| Compound | System | Functional | Remark | Result |
|---|---|---|---|---|
| α-cristobalite SiO2(101) surface with a single-silanol density of 4.9 nm⁻² | reaction O-VO(OiPr)2* + H2O → O-V(OH)2(OiPr)2* (addition across a double bond; following O-H* + VO(OiPr)3 → O-VO(OiPr)2* + iPrOH; the grafted V is bonded to one O of the surface), 1.63 nm² surface cell | transition-state theory on r2SCAN+rVV10 | not checked against measurements; a higher saddle may lie on the way | log10 of the rate coefficient in s⁻¹ for crossing the barrier out of the adsorbed state at 300 °C 4.0; log10 of the rate coefficient in s⁻¹ for crossing the barrier out of the adsorbed state at 400 °C 5.1 |
| β-Si3N4(0001) with 6.0 NH2 and 6.0 NH per nm² | etch step (*N)2SiF2 + HCl(g) + NH3(g) → (*N)SiClF2 + *NH + NH3(g) (HCl breaking the Si-N back bond, with NH3 as the proton's relay; once the site has reacted with 1 HF; the site also has a dative bond to *NH2), 1.50 nm² cell | transition-state theory on HSE06-D3(BJ)//r2SCAN+rVV10 | r2SCAN+rVV10 missed its lab check on barriers; a higher saddle may lie on the way; other bonds change too; the saddle covers only a later part of the step | common logarithm of the rate coefficient in s⁻¹ for crossing the barrier from the adsorbed state at 25 °C -35.6; common logarithm of the rate coefficient in s⁻¹ for crossing the barrier from the adsorbed state at 250 °C -15.6; common logarithm of the rate coefficient in s⁻¹ for crossing the barrier from the adsorbed state at 600 °C -4.9 |
| amorphous Ta2O5 with 4.7 OH per nm² | reaction O-Zr(NMe2)3* + H2O → O-Zr(NMe2)2(OH)* + HNMe2 (co-reactant's ligand exchange; following O-H* + Zr(NMe2)4 → O-Zr(NMe2)3* + HNMe2; the grafted Zr is bonded to two O and one OH of the surface), 1.27 nm² cell | transition-state theory on rev-vdW-DF2//r2SCAN+rVV10 | r2SCAN+rVV10 missed its lab check on barriers; a higher saddle may lie on the way; one patch of a glass that a learned potential made; the reference surface relaxed to a lower form; the starting fragment isn't quite the equation's | log10 of the rate coefficient in s⁻¹ for crossing the barrier out of the adsorbed state at 300 °C 5.3; log10 of the rate coefficient in s⁻¹ for crossing the barrier out of the adsorbed state at 400 °C 6.4 |
| hydroxylated alpha-Al2O3 (0001) surface with 15.3 bridging OH groups per square nanometre | reaction O-H* + Mn(iPr-amd)2 → O-Mn(iPr-amd)* + HiPr-amd (first ligand exchange; iPr-amd = N,N'-diisopropylacetamidinato), 1.37 nm² surface cell | transition-state theory on HSE06-D3(BJ)//r2SCAN+rVV10 | r2SCAN+rVV10 missed its lab check on barriers; crowded by its periodic images; the products lie above the transition state | log10 of the rate coefficient in s⁻¹ for crossing the barrier out of the adsorbed state at 100 °C 9.7; log10 of the rate coefficient in s⁻¹ for crossing the barrier out of the adsorbed state at 200 °C 10.4; log10 of the rate coefficient in s⁻¹ for crossing the barrier out of the adsorbed state at 300 °C 10.8; log10 of the rate coefficient in s⁻¹ for crossing the barrier out of the adsorbed state at 400 °C 11.1 |
| Ge(111), with one H on each top Ge atom | etch step (*Ge)2GeI2 → the surface without it + GeI2(g) (GeI2 leaving; once the site has reacted with 1 HI), 1.25 nm² cell | transition-state theory on HSE06-D3(BJ)//r2SCAN+rVV10 | r2SCAN+rVV10 missed its lab check on barriers; the products lie above the transition state; the saddle may be that of another motion | log10 of the first-order rate constant k (s⁻¹) for crossing the barrier at 25 °C -12.1; log10 of the first-order rate constant k (s⁻¹) for crossing the barrier at 250 °C -0.9; log10 of the first-order rate constant k (s⁻¹) for crossing the barrier at 600 °C 5.1 |
| InF3(01-12) | ligand transfer F* + GaCl3 → Cl* + GaFCl2, which hands Cl to a top In atom (originally bonded to 6 F), 1.17 nm² surface cell | transition-state theory on rev-vdW-DF2//r2SCAN+rVV10 | r2SCAN+rVV10 missed its lab check on barriers; a higher saddle may lie on the way; the products lie above the transition state | log10 of the unimolecular rate constant in s⁻¹ at 150 °C, adsorbed state to transition state 2.8; log10 of the unimolecular rate constant in s⁻¹ at 250 °C, adsorbed state to transition state 4.5; log10 of the unimolecular rate constant in s⁻¹ at 350 °C, adsorbed state to transition state 5.6 |
| hydroxylated monoclinic HfO2(-111), with 2.3 terminal OH and 2.3 bridging OH per nm² | reaction O-H* + Sb(NMe2)3 → O-Sb(NMe2)2* + HNMe2 (first ligand exchange), 1.31 nm² cell | transition-state theory on ωB97M-V//r2SCAN+rVV10 | r2SCAN+rVV10 missed its lab check on barriers; the barrier may be largely the molecule's release from another site | log10 of the rate coefficient in s⁻¹ for crossing the barrier out of the adsorbed state at 100 °C 7.7; log10 of the rate coefficient in s⁻¹ for crossing the barrier out of the adsorbed state at 200 °C 8.8; log10 of the rate coefficient in s⁻¹ for crossing the barrier out of the adsorbed state at 300 °C 9.5; log10 of the rate coefficient in s⁻¹ for crossing the barrier out of the adsorbed state at 400 °C 10.0 |
| otherwise clean Ge(001)-2×1, with one Ga atom as the first atom's partner in its dimer | reaction Cl* + H* → HCl(g) (recombinative desorption) at neighbouring atoms of two dimers in one row (Ge-Cl and Ge-H), 2.56 nm² cell | transition-state theory on RPBE//r2SCAN+rVV10 | r2SCAN+rVV10 missed its lab check on barriers; the saddle may be that of another motion | base-10 logarithm of the barrier-crossing rate constant in s⁻¹ at 300 °C 0.5; base-10 logarithm of the barrier-crossing rate constant in s⁻¹ at 400 °C 2.5; base-10 logarithm of the barrier-crossing rate constant in s⁻¹ at 500 °C 4.0 |
| bare Pt(111) | reaction MoCl5 → MoCl4* + Cl* (dissociative adsorption), 1.07 nm² cell | transition-state theory on rev-vdW-DF2//r2SCAN+rVV10 | r2SCAN+rVV10 missed its lab check on barriers; its electronic state is in doubt | log10 of the rate coefficient in s⁻¹ for crossing the barrier out of the adsorbed state at 100 °C 10.7; log10 of the rate coefficient in s⁻¹ for crossing the barrier out of the adsorbed state at 200 °C 11.1; log10 of the rate coefficient in s⁻¹ for crossing the barrier out of the adsorbed state at 300 °C 11.4; log10 of the rate coefficient in s⁻¹ for crossing the barrier out of the adsorbed state at 400 °C 11.7 |
| amorphous InGaZnO4 with 6.9 OH per nm² | reaction O-H* + Si2H6 → O-SiH3* + SiH4 (first ligand exchange), 1.16 nm² cell | transition-state theory on HSE06-D3(BJ)//r2SCAN+rVV10 | r2SCAN+rVV10 missed its lab check on barriers; one patch of a glass that a learned potential made | common logarithm of the rate coefficient in s⁻¹ for reaction from the adsorbed state at T = 300 °C 3.3; common logarithm of the rate coefficient in s⁻¹ for reaction from the adsorbed state at T = 400 °C 4.6 |
| otherwise adsorbate-free Si(001)-(2×1) slab containing rebonded SB steps | reaction BH2* → BH* + H* (decomposition of an adsorbed fragment; the group's H moves to a surface Si atom that is three or more bonds from its site, and its B atom bonds to a surface Si atom that is two bonds from its site) at two neighbouring rebonded atoms at a step's foot (Si-BH2 and Si-H), 4.73 nm² surface cell | transition-state theory on r2SCAN+rVV10 | this method missed its lab check on barriers; a bare dimer is flat rather than buckled in some state; a spin crossing wasn't calculated; its electronic state is in doubt; the steps were kept buckled, though a level form with spins is lower in some methods; the surface rearranged as it relaxed | base-10 logarithm of the barrier-crossing rate constant in s⁻¹ at 400 °C 1.0; base-10 logarithm of the barrier-crossing rate constant in s⁻¹ at 600 °C 3.8; base-10 logarithm of the barrier-crossing rate constant in s⁻¹ at 800 °C 5.6; base-10 logarithm of the barrier-crossing rate constant in s⁻¹ at 1000 °C 6.9 |
| hydroxylated MgO(111), with 13.1 bridging OH per nm² | reaction O-H* + Ti(NMe2)4 → O-Ti(NMe2)3* + HNMe2 (first ligand exchange), 0.91 nm² supercell | transition-state theory on HSE06-D3(BJ)//r2SCAN+rVV10 | r2SCAN+rVV10 missed its lab check on barriers; a higher saddle may lie on the way; crowded by its periodic images | common logarithm of the rate coefficient in s⁻¹ for reaction from the adsorbed state at T = 100 °C 2.3; common logarithm of the rate coefficient in s⁻¹ for reaction from the adsorbed state at T = 200 °C 4.5; common logarithm of the rate coefficient in s⁻¹ for reaction from the adsorbed state at T = 300 °C 6.0; common logarithm of the rate coefficient in s⁻¹ for reaction from the adsorbed state at T = 400 °C 7.0 |
| monoclinic ZrO2(-111) hydroxylated to 4.5 bridging OH/nm² | reaction O-H* + Ta(NMe2)5 → O-Ta(NMe2)4* + HNMe2 (first ligand exchange), 1.33 nm² supercell | transition-state theory on HSE06-D3(BJ)//r2SCAN+rVV10 | r2SCAN+rVV10 missed its lab check on barriers | common logarithm of the rate coefficient in s⁻¹ for reaction from the adsorbed state at T = 100 °C 10.0; common logarithm of the rate coefficient in s⁻¹ for reaction from the adsorbed state at T = 200 °C 10.5; common logarithm of the rate coefficient in s⁻¹ for reaction from the adsorbed state at T = 300 °C 10.9; common logarithm of the rate coefficient in s⁻¹ for reaction from the adsorbed state at T = 400 °C 11.1 |
| hydroxylated (0001) surface of wurtzite-type ZnO, bearing 5.6 bridging OH groups per square nanometre | reaction O-Sn(NMe2)3* + H2O → O-Sn(NMe2)2(OH)* + HNMe2 (co-reactant's ligand exchange; following O-H* + Sn(NMe2)4 → O-Sn(NMe2)3* + HNMe2; the grafted Sn is bonded to one O and one OH of the surface), 1.08 nm² surface cell | transition-state theory on rev-vdW-DF2//r2SCAN+rVV10 | r2SCAN+rVV10 missed its lab check on barriers; a higher saddle may lie on the way; the barrier may be largely the molecule's release from another site; the polar slab has an unscreened field | log10 of the rate coefficient in s⁻¹ for crossing the barrier out of the adsorbed state at 400 °C 5.3 |
| otherwise clean GaN(10-10) surface | reaction H* + H* → H2(g) (recombinative desorption) at two bonded surface atoms (Sc-H and N-H), 1.32 nm² surface cell | transition-state theory on RPBE//r2SCAN+rVV10 | r2SCAN+rVV10 missed its lab check on barriers | base-10 logarithm of the barrier-crossing rate constant in s⁻¹ at 700 °C 9.0; base-10 logarithm of the barrier-crossing rate constant in s⁻¹ at 900 °C 9.6; base-10 logarithm of the barrier-crossing rate constant in s⁻¹ at 1100 °C 10.1 |
| pristine TiN(100) surface | reaction WF6 → WF5* + F* (dissociative adsorption), 1.16 nm² surface cell | transition-state theory on r2SCAN+rVV10 | this method missed its lab check on barriers; its electronic state is in doubt; the path was followed in a higher electronic state | log10 of the rate coefficient in s⁻¹ for crossing the barrier out of the adsorbed state at 100 °C 5.8; log10 of the rate coefficient in s⁻¹ for crossing the barrier out of the adsorbed state at 200 °C 7.3; log10 of the rate coefficient in s⁻¹ for crossing the barrier out of the adsorbed state at 300 °C 8.3; log10 of the rate coefficient in s⁻¹ for crossing the barrier out of the adsorbed state at 400 °C 9.0 |